At the r2SCAN+rVV10 level, initially bare Ru(10-10), after adsorbing 13.1 N per nm² (0.92 nm² cell) (remark: a rebuilt layer, which a real surface needn't reach; from a provisional projection; r2SCAN+rVV10's magnetism here may be an artefact) shows a mean ICOHP of the intact back bonds to Ru before the modification (surface Ru bonded to 3 N of the added atoms) of -1.63 eV and a mean ICOHP of the intact back bonds to Ru after the modification (surface Ru bonded to 3 N of the added atoms) of -0.90 eV.